First-principles data

* LuZn2AuTe4 [R3m, rhombohedral], carriers: electrons: HSE06 with spin-orbit coupling where it matters, at 300 K n-type DOS effective mass m_d* at the HSE06 level 2.20 m0
* NdVO4 [P21/c, monoclinic]: r²SCAN density 5.37 g/cm^3, energy relative to competing phases 32 meV/atom
* Y14N9S5 [R-3m, rhombohedral]: r²SCAN, for the best-conducting or the mean polarisation lowest plasmon resonance energy (max-conductivity or avg. polarization) 1.99 eV
* Rb2BaSnTe4 [P21212, orthorhombic]: r²SCAN+rVV10 cell volume per atom 40 Å3/atom
* Nb3TeBr4Cl3 [P3m1, trigonal]: DD-r²SCANH with spin-orbit coupling bandgap difference (lowest direct − fundamental, DD-r2SCANH) 0.00 eV
* Sc3BN [R-3m, rhombohedral]: PBEsol with the coupling to phonons γ 10.13 mJ/(mol K²)
* Ca3Zr2O7 [Cmcm]: HSE06 computed bandgap energy 5.0 eV
* NdOCl [P4/nmm]: r²SCAN+rVV10 rigidity modulus 43 GPa, tensile modulus 111 GPa